We ran PET-OMat-S (machine-learned potential) on Ge₅SiN₈ in F4̄3m ((111) biaxial strain, ε = -1.5%) and found that its cell volume per atom is 9.7 A^3/atom.